monoclinic TiGe2O6 (space group #5); PBEsol; average volume per atom: 15.2 Å3/atom
YLuHf4Zr2 (space group Pmm2); PBEsol; calculated density: 10.38 g/cm3; average nearest-neighbour interatomic distance: 3.125 Å; avg. distance from Lu to its 12 NNs: 3.237 Å; avg. distance from Y to its 12 NNs: 3.244 Å
W2S3Se (space group Cm), sheet, 2 layers; PBE+D3(BJ); computed bandgap energy: 1.24 eV
tetragonal ordered ZnSe0.5S0.5 (space group #115); SevenNet-l3i5 (machine-learned potential); arithmetic mean of the Voigt and Reuss shear moduli: 25.52 GPa; Young's modulus (Voigt–Reuss–Hill average): 67.69 GPa; C11: 106.2 GPa; C12: 33.83 GPa; C13: 54.49 GPa; C33: 86.09 GPa
orthorhombic NbTiB2(100) surface (space group #31), 4.6 Å film; PBE; work function φ: 3.92 eV
rhombohedral ZrHf6C4N3 (space group #160), point defect B_C (site 1 of 4), 8.33% B; PBEsol; density of electronic states g(E) within roughly 0.4 eV on either side of the Fermi level: 0.212 states/eV per atom
MgZnGeO4 (space group Imma); PBEsol; CBM effective mass: 0.26 m0
trigonal NbTiC(11-20) surface (space group #156), 6.2 Å film; PBE; density of electronic states g(E) within roughly 0.2 eV on either side of the Fermi level: 0.878 states/eV per atom
Ruddlesden-Popper barium orthostannate(001) surface, 6.6 Å film; LDA; E_vac − E_VBM: 3.95 eV
monoclinic ordered Sc0.875Al0.125N (space group #12), point defect O_N (site 2 of 4), 1 in 16; PBEsol; unit-cell parameter a: 13.69 Å; lattice constant b: 3.116 Å; lattice constant c: 10.35 Å; average of the 6 shortest interatomic distances from the doping site: 2.251 Å; volume change per atom: -0.322 %
trigonal Ta2HfC3 (space group #164), neutral point defect V_Hf, 24-atom cell, from the pure elements; WC (remark: doubtful: it includes the strain energy of another functional's geometry); defect formation energy: 6.65 eV
Hf3Rh3SiGe2 (space group P-6); SCAN (remark: doubtful: it includes the strain energy of another functional's geometry); energy relative to the composition-weighted average of HfRhGe and HfRhSi in their P-62m forms: -1.649 meV atom⁻¹